According to rev-vdW-DF2, the band of the O-H stretch of weakly hydrogen-bonded OH bonded to Si (the lower in wavenumber of 2 such; one mode per cell) at the reacting site before the step O-H* + InMe3 → O-InMe2* + CH4 on OH-terminated α-cristobalite SiO2(101) with 4.9 single Si-OH groups per nm² (1.6 nm² cell) (remark: such values missed their lab check in r2SCAN+rVV10) has a harm. freq. of 3540 1/cm.
According to rev-vdW-DF2, the band of the C-H stretch of CH2 bonded to C and N (the higher in wavenumber of 2 such; one mode per cell) at the reacting site after the step Ge-H* + Hf(NEtMe)4 → Ge-NEtMe* + HfH(NEtMe)3 on Ge(100)-(2×1), with one H on each dimer atom (1.3 nm² cell) (remark: the product may have lower forms) has a harm. freq. of 2907 1/cm.
According to HSE06 at r²SCAN's lattice, B on Si's site next to interstitial Cr in diamond cubic Si (Fd-3m) (charge +1, Cs but nearly C3v symmetry, local vibrational mode: the highest of 2) has a harmonic wavenumber for a supercell of 64 lattice sites with single-k-point sampling of 665 1/cm.
According to RPBE at r²SCAN's lattice, Si at the Ga position next to Mg at the Ga position in As1 Ga1 (charge 0, Cs symmetry, local vibrational mode: the 3rd highest of 6) has a harmonic wavenumber for a supercell of 64 lattice sites with single-k-point sampling of 375 1/cm.
At the r²SCAN+rVV10 level, the band of the symmetric Mo-F stretch of F bonded to Mo (one mode per cell) at the reacting site before the step O-MoF5* + H2O → O-MoF4(OH)* + HF (earlier: MoF6 binds at O-H and loses F as HF) on hydroxylated monoclinic HfO2(-111), with 2.3 terminal OH and 2.3 bridging OH per nm² (1.3 nm² cell) (remark: such values missed their lab check in r2SCAN+rVV10; other bonds also changed, which the equation doesn't show) shows a harm. freq. of 697 1/cm and a harmonic vibrational frequency upon H-to-D isotopic substitution of 696 1/cm.
At the PBEsol at r²SCAN's lattice level, a Si-on-C antisite defect next to S at the C position in 4H-SiC (4H polytype, charge +2, C1 symmetry, local vibrational mode: the 2nd highest of 3, in a phonon gap) (remark: its lab check passed, but had no case like this) shows a harm. freq. of 664 1/cm.
According to r²SCAN, a H interstitial defect next to a H interstitial defect in Al1 As1 (charge 0, nearly D2d symmetry, local vibrational mode: the 3rd highest of 3, mainly a rattling of the whole H2 molecule) has a harm. freq. of 547 1/cm and a harmonic wavenumber for a supercell of 64 lattice sites with single-k-point sampling of 526 1/cm.
At the PBEsol at r²SCAN's lattice level, Mn at the Ga position next to Li at the Ga position in Ga1 N1 (charge 0, Cs symmetry, local vibrational mode: the 2nd highest of 7, mostly of atoms other than the defect's Li) (remark: may lie within the host's longitudinal optical band) shows a harm. freq. of 729 1/cm.
According to r²SCAN+rVV10, the band of the wag of NH2 bonded to Hf (mixed with the torsion of NH2 bonded to Hf; the lower in wavenumber of 2 such; one mode per cell) at the reacting site after the step N-Hf(NH2)(NMe2)2* + NH3 → N-Hf(NH2)2(NMe2)* + HNMe2 (earlier: Hf(NMe2)4 binds at N-H and loses NMe2 as HNMe2, then NH3 replaces the grafted group's NMe2 with NH2, releasing HNMe2) on β-Si3N4(0001) with 6.0 NH2 and 6.0 NH per nm² (1.5 nm² cell) (remark: such values missed their lab check in r2SCAN+rVV10; the product may have lower forms; less sure, as it couples to atoms that were held) has a harm. freq. of 370 1/cm.
At the PBEsol level, the band of the skeletal bend at C bonded to two C, Mo and N (mixed with the symmetric Mo-N stretch of NH bonded to C and two Mo; the 3rd highest in wavenumber of 3 such; one mode per cell) at the reacting site after the step aniline → NHPh* + H* (aniline dissociates at a bond to H) on bare Mo(110) (1.1 nm² cell) (remark: such values missed their lab check in r2SCAN+rVV10; the product may have lower forms) shows a harm. freq. of 469 1/cm.
According to RPBE at r²SCAN's lattice, N on O's site next to P on Si's site in HfSiO4 (I41/amd) (charge 0, Cs symmetry, local vibrational mode: the 2nd highest of 2, in a phonon gap) (remark: its lab check passed, but had no case like this; may lie within the host's longitudinal optical band) has a harm. freq. of 690 1/cm.
According to r²SCAN+rVV10, a gain peak (mostly the symmetric C-H stretch of CH3 bonded to C) in the infrared difference spectrum (after less before, reacting groups only, field normal to the surface, 20 cm-1 line width) of the step ZnEt2 → ZnEt* + Et* on uncovered (111) face of iridium (1.0 nm² cell) (remark: such values missed their lab check in r2SCAN+rVV10; noisy force constants; the product may have lower forms) has a harm. freq. of 2987 1/cm.
According to r²SCAN+rVV10, the band of the antisymmetric C-H stretch of CH3 bonded to C (mixed with the antisymmetric C-H stretch of CH2 bonded to C and Zn; 3 modes per cell) at the reacting site before the step O-H* + O-ZnEt* → (O)2Zn* + C2H6 (earlier: ZnEt2 binds at O-H and loses Et as C2H6) on amorphous InGaZnO4 surface carrying 6.9 × 10¹⁴ OH/cm² (1.2 nm² cell) (remark: such values missed their lab check in r2SCAN+rVV10; one small patch, and a learned potential made the glass) has an intensity-weighted harmonic frequency ΣI_iω_i/ΣI_i of 3063 1/cm, an anharmonic wavenumber ν̃_anh (Morse approximation) of 2930 1/cm and a harmonic vibrational frequency upon H-to-D isotopic substitution of 2268 1/cm.
According to PBEsol, the band of the antisymmetric Si-C stretch of CH3 bonded to Si (mixed with the Al-O stretch of OH bonded to two Al; rock of CH3 bonded to Si; 2 modes per cell) at the reacting site before the step O-SiMe3* + AlMe3 → O-AlMe2* + SiMe4 (earlier: SiMe3(NMe2) binds at O-H and loses NMe2 as HNMe2) on OH-terminated α-Al2O3(0001) with 15.3 bridging OH nm⁻² (1.4 nm² cell) (remark: such values missed their lab check in r2SCAN+rVV10) has an intensity-weighted harmonic frequency ΣI_iω_i/ΣI_i of 644 1/cm.
According to r²SCAN+rVV10, the band of the O-H stretch of weakly hydrogen-bonded OH bonded to three La (the higher in wavenumber of 2 such; 2 modes per cell) at the reacting site before the step O-H* + MoO2Cl2 → O-MoO2Cl* + HCl on hydroxylated hexagonal La2O3(0001) at a coverage of 10.0 OH per nm² (1.2 nm² cell) (remark: such values missed their lab check in r2SCAN+rVV10; one of several forms of this termination) has an intensity-weighted harmonic frequency ΣI_iω_i/ΣI_i of 3781 1/cm and a harmonic vibrational frequency upon H-to-D isotopic substitution of 2752 1/cm.
According to r²SCAN, a W vacancy next to C at the S position in tungstenite (WS2) (P6_3/mmc, No. 194) (2H polytype, at the measured lattice, charge -2, C1 symmetry, local vibrational mode: the 3rd highest of 4) has a harm. freq. of 532 1/cm and a harmonic frequency with ¹³C substituted for ¹²C at the defect C atom of 513 1/cm.
At the r²SCAN+rVV10 level, the band of the skeletal bend at CH bonded to two C and Ru (the lower in wavenumber of 2 such; one mode per cell) at the reacting site before the step C5H5* → C5H4* + H* (earlier: Cp is adsorbed alone) on uncovered (0001) face of ruthenium (1.0 nm² cell) (remark: such values missed their lab check in r2SCAN+rVV10) shows a harm. freq. of 593 1/cm and a harmonic vibrational frequency upon H-to-D isotopic substitution of 510 1/cm.